Computed values

| compound | case | method | remark | result |
|---|---|---|---|---|
| α-cristobalite SiO₂(101) slab with 4.9 single Si–OH groups per square nanometer of surface | reaction O-H* + O-AlMe2* → (O)2AlMe* + CH4 (later ligand exchange; following O-H* + AlMe3 → O-AlMe2* + CH4; the grafted Al is bonded to one O and one OH of the surface), 1.63 nm² cell | HSE06-D3(BJ)//r2SCAN+rVV10 | r2SCAN+rVV10 missed its lab check on barriers | activation energy E_a 0.61 eV; backward activation energy from the adsorbed product complex 1.47 eV |
| amorphous Si₃N₄ with 4.3 × 10¹⁴ F/cm² and 4.3 × 10¹⁴ NH/cm² | etch step (*N)SiF3 + CHF3(g) → *N(CHF2) + SiF4(g) (CHF3 breaking the last Si-N back bond; once the site has reacted with 2 HF), at the Si that starts bonded to F at 1.57, F at 1.58, F at 1.58 and N at 1.67 Å, whose 1.67 Å bond breaks, 1.16 nm² cell | HSE06-D3(BJ)//r2SCAN+rVV10 | r2SCAN+rVV10 missed its lab check on barriers; its edge-sharing tetrahedra may be unusually reactive; one patch of a glass that a learned potential made; one site of one small amorphous model; the surface is metastable, as it has a lower form | E_act (adsorbed reactants → TS) 3.04 eV; barrier height relative to the separated reactants 2.71 eV; backward barrier from the surface-bound products 3.50 eV; overall activation energy (maximum energy rise from any state to any later state, desorption included) 3.04 eV |